- MnF in P-4m2: r2SCAN+U+rVV10 magnetic moment 0.00 μ_B/atom
- Y4Sc5Zr2Rh9B16 in P6/mmm, no. 191: GGA-PBEsol magnetic moment 0.00 μ_B/atom
- Mn6CrO7 in P42/mmc: r2SCAN+U magnetic moment 0.00 μ_B/atom
- MoSe in C2/m, no. 12: r²SCAN magnetic moment 0.00 μ_B/atom